Simulation summary

Ag<sub>3</sub>Au<sub>2</sub>La<sub>3</sub> (#157); DFT-HSE06; density of states N(E) averaged over approximately E<sub>F</sub> ± 0.4 eV: 0.615 states/eV per atom
Co<sub>12</sub>Y<sub>2</sub>P<sub>7</sub> (#174), Ta on the Y site (15-fold site), 1/4 substitution; DFT-PBEsol; density of states N(E) averaged over approximately E<sub>F</sub> ± 0.4 eV: 0.726 states/eV per atom; spin polarization around the Fermi energy: -15.38 %; total spin magnetic moment of the cell: 9.049 μ_B; maximum local spin moment: 0.821 μ_B
Ni<sub>4</sub>Ti<sub>3</sub> (#148); AM05; density of states N(E) averaged over approximately E<sub>F</sub> ± 0.4 eV: 0.922 states/eV per atom
Mn<sub>5</sub>Te<sub>4</sub> (#87); DFT-PBEsol; density of states N(E) averaged over approximately E<sub>F</sub> ± 0.4 eV: 0.874 states/eV per atom; spin polarization around the Fermi energy: 32.47 %; maximum local spin moment: 2.088 μ_B
SnSb<sub>3</sub>Te<sub>6</sub>, Cl on the Te site (site 3 of 6) in a sheet, 1/12 substitution; DFT-HSE06; density of states N(E) averaged over approximately E<sub>F</sub> ± 0.4 eV: 0.274 states/eV per atom
Nb5Fe4Si4 (I4/m), neutral Nb-on-Si antisite, 26-atom cell; mBEEF; density of states N(E) averaged over approximately E<sub>F</sub> ± 0.4 eV: 0.705 states/eV per atom
RuLaMg (#157); r2SCAN+rVV10; density of states N(E) averaged over approximately E<sub>F</sub> ± 0.4 eV: 0.548 states/eV per atom
Hf6NiSi2 (P-62m), Ge substituting for Si, 1 in 6; SG4; density of states N(E) averaged over approximately E<sub>F</sub> ± 0.4 eV: 0.878 states/eV per atom
AgIr<sub>3</sub>Sr<sub>2</sub>Ge<sub>4</sub> (#21), neutral Ge vacancy (site 1 of 3), 30-atom simulation cell; r2SCAN+SOC; density of states N(E) averaged over approximately E<sub>F</sub> ± 0.4 eV: 0.554 states/eV per atom
Sn<sub>2</sub>Al<sub>3</sub>CoSc<sub>3</sub> (#157), Cd on the Al site, 1/9 substitution; DFT-HSE06; density of states N(E) averaged over approximately E<sub>F</sub> ± 0.4 eV: 0.252 states/eV per atom
CaPd6In6 (C2/m), neutral In-on-Pd antisite (site 1 of 2), 26-atom cell; rev-vdW-DF2; density of states N(E) averaged over approximately E<sub>F</sub> ± 0.4 eV: 0.444 states/eV per atom
Sn<sub>3</sub>PdBa<sub>2</sub> (#69); MS-B86bl; density of states N(E) averaged over approximately E<sub>F</sub> ± 0.4 eV: 0.541 states/eV per atom
Ni<sub>2</sub>Ge (#194), Sb on the Ge site, 1/12 substitution; rVV10; density of states N(E) averaged over approximately E<sub>F</sub> ± 0.4 eV: 0.638 states/eV per atom
Al<sub>2</sub>Cu<sub>2</sub>PtIrTi<sub>2</sub> (#115), Pb on the Al site, 1/8 substitution; vdW-DF3-opt2; density of states N(E) averaged over approximately E<sub>F</sub> ± 0.4 eV: 0.504 states/eV per atom
CuLa<sub>3</sub> (#62), Sr on the La site (15-fold site), 1/24 substitution; r2SCAN+SOC; density of states N(E) averaged over approximately E<sub>F</sub> ± 0.4 eV: 1.182 states/eV per atom
In<sub>2</sub>Zn<sub>2</sub>Au<sub>4</sub>Ca<sub>3</sub> (#164), neutral In antisite on the Zn site, 33-atom simulation cell; r2SCAN+SOC; density of states N(E) averaged over approximately E<sub>F</sub> ± 0.4 eV: 0.465 states/eV per atom
NbWTe4 (P-3m1); mBEEF (remark: doubtful: a reported test of magnetic order or of stability may not show what is said of it); density of states N(E) averaged over approximately E<sub>F</sub> ± 0.4 eV: 0.472 states/eV per atom
CuAu<sub>2</sub>Pd<sub>5</sub> (#139); SOGGA; density of states N(E) averaged over approximately E<sub>F</sub> ± 0.4 eV: 1.142 states/eV per atom
Ag4Cu2Ni3 (Cm); DFT-r2SCAN; density of states N(E) averaged over approximately E<sub>F</sub> ± 0.4 eV: 0.754 states/eV per atom; spin polarization around the Fermi energy: -38.96 %; maximum local spin moment: 0.451 μ_B; energy of mixing ΔE<sub>mix</sub> (reference states: Ag<sub>4</sub>Cu<sub>5</sub> and Ag<sub>4</sub>Ni<sub>5</sub>, both in space group C2/m): 24.27 meV atom⁻¹
Fe4CoIr7 (Cmmm); DFT-r2SCAN (remark: not the ground state); density of states N(E) averaged over approximately E<sub>F</sub> ± 0.4 eV: 1.002 states/eV per atom; spin polarization around the Fermi energy: -8.50 %; maximum local spin moment: 3.104 μ_B; energy of mixing ΔE<sub>mix</sub> (reference states: Fe<sub>5</sub>Ir<sub>7</sub> and Co<sub>5</sub>Ir<sub>7</sub>, both in space group Cmmm): 2.101 meV atom⁻¹
Ti3AuC (Pm-3m), neutral C vacancy, 40-atom cell; DFT-r2SCAN; density of states N(E) averaged over approximately E<sub>F</sub> ± 0.4 eV: 0.681 states/eV per atom
AlNi<sub>3</sub>Nb<sub>2</sub> (#194); DFT (LDA); density of states N(E) averaged over approximately E<sub>F</sub> ± 0.4 eV: 1.288 states/eV per atom
MoAl12 (Im-3), Co substituting for Al, 8.33% Co; DFT-HSE06; density of states N(E) averaged over approximately E<sub>F</sub> ± 0.4 eV: 0.325 states/eV per atom
CrWCN (P3m1), S substituting for N, 1 in 9; DFT (LDA); density of states N(E) averaged over approximately E<sub>F</sub> ± 0.4 eV: 0.532 states/eV per atom
CuO (#131), W on the Cu site, 1/16 substitution; r2SCAN+rVV10; density of states N(E) averaged over approximately E<sub>F</sub> ± 0.4 eV: 0.642 states/eV per atom
WTaC (#164), Nb on the Ta site (site 2 of 2), 6.25% Nb doping; r2SCAN+SOC; density of states N(E) averaged over approximately E<sub>F</sub> ± 0.4 eV: 0.336 states/eV per atom
A15 Nb3Si (Pm-3n), V substituting for Nb, 1 in 24; HISS (remark: doubtful: the cells may differ in a second way, such as a distortion that only some of them made, so their differences needn't come from the stated change); density of states N(E) averaged over approximately E<sub>F</sub> ± 0.4 eV: 0.767 states/eV per atom
ScYSe<sub>2</sub> (#164), neutral Sc antisite on the Y site, 36-atom simulation cell; DFT-PBEsol; density of states N(E) averaged over approximately E<sub>F</sub> ± 0.4 eV: 0.649 states/eV per atom
Ga<sub>4</sub>CoRu<sub>3</sub>La<sub>2</sub> (#115), neutral native La interstitial, 30-atom simulation cell; DFT-r2SCAN (remark: doubtful); density of states N(E) averaged over approximately E<sub>F</sub> ± 0.4 eV: 0.558 states/eV per atom; spin polarization around the Fermi energy: -0.23 %; total spin magnetic moment of the cell: 2.467 μ_B
Ti3Pd5 (P4/mmm), Cd substituting for Pd (next to 5 Pd and 5 Ti), 5% Cd; DFT-PBEsol; density of states N(E) averaged over approximately E<sub>F</sub> ± 0.4 eV: 0.774 states/eV per atom
AlFe<sub>2</sub>Ge (#221); N12; density of states N(E) averaged over approximately E<sub>F</sub> ± 0.4 eV: 0.953 states/eV per atom
Pt<sub>2</sub>Nb (#71); optPBE-vdW; density of states N(E) averaged over approximately E<sub>F</sub> ± 0.4 eV: 0.568 states/eV per atom